DFT results

compound & symmetry & system & method & remark & result \\
\hline
NbWC2 (niobium tungsten carbide) & P-6m2 & - & r²SCAN & doubtful & DOS at the Fermi level 0.369 states/eV per atom; ⟨v_F⟩ 7.016 10⁵ m/s \\
CdZn5S5Se & P3m1 & +1% biaxial strain in the (11-20) plane & HSE06@PBE & - & calculated energy band gap 2.08 eV \\
Zr9W3MoCo intermetallic & P6_3/mmc & - & GGA-PBE & - & magnetic moment per atom 0.00 μB/atom \\
TiCuAl2 intermetallic & P4/mmm & - & GGA-PBEsol & - & Debye temperature from elastic constants 557.5 K \\
Na3SrYSe4 (sodium strontium yttrium selenide) & P-43m & - & PET-OMat-S (machine-learned potential) & - & softest optical mode frequency at q = 0 (negative if unstable) 45.75 cm^-1 \\
Cd2SeTe & P3m1 & +1.5% biaxial strain in the (0001) plane & GGA-PBE & - & mean atomic volume 33.8 Å³ per atom \\
HfTaC2 (hafnium tantalum carbide) & P4/mmm & - & GGA-PBE & - & enthalpy of formation -0.84 eV per atom \\
SiGe7 & P-43m & ε_biax = -1% in the (001) plane & GGA-PBE & - & theoretical density 4.838 g/cm3; mean nearest-neighbor separation 2.448 Å; shortest Ge–X distance (X in the first shell) 2.431 Å; distance from germanium to the furthest atom in its first coordination sphere 2.475 Å \\